* ScCuRhSi2 in I-4m2: r²SCAN lattice constant a 3.859 Å, c lattice constant 10.03 Å, volumetric mass density 5.947 g/cm³, mean nearest-neighbor separation 2.452 Å